polar orthorhombic (Pca21) ZrO2 with Sc on 6.25% of the cation sites and F on 3.12% of the anion sites, zero pressure, one Zr30Sc2O62F2 SQS; DFT-LDA; mean static dielectric constant at fixed strain: 23.8; low-frequency dielectric constant along [100], the long axis, at constant strain: 20.7; strain-clamped static dielectric constant εbb: 25.5; κ along the polar axis c (static, fixed strain): 25.1
perovskite polymorph of CaHfO3, film orientation: (111), biaxial strain: -2%, SG: P21/c, axes: pseudocubic a ≤ b ≤ c, T: 0 K, single domain, constant strain; GGA-PBEsol (remark: not checked against measurements); ⟨εs⟩: 27.7; static relative permittivity along the film normal: 31.4; static k-value in the a direction: 34.5; static εr along b: 24.3; static dielectric constant along c: 24.3
polar orthorhombic (Pca21) ZrO2 with Gd on 6.25% of the cation sites and Ta on 6.25% of the cation sites, zero pressure, one Zr28Gd2Ta2O64 SQS; GGA-PBEsol; mean static dielectric constant at fixed strain: 27.0; low-frequency dielectric constant along [100], the long axis, at constant strain: 23.1; strain-clamped static dielectric constant εbb: 29.9; κ along the polar axis c (static, fixed strain): 28.0
P21/c ZrO2 with 6.25% Al on the cation sublattice, 1.56% compensating vacancies on the O sublattice and sequential dopant filling of adjacent (010) cation planes (indexed in the polar cell), Zr30Al2O63 supercell, cell shape and volume relaxed to zero stress; r²SCAN+rVV10; mean static dielectric constant at fixed strain: 19.7; minimum principal static dielectric constant (clamped, constant strain): 17.0; median principal value of the static relative permittivity tensor, constant strain: 20.1; maximum principal value of the clamped static dielectric tensor (constant strain): 21.8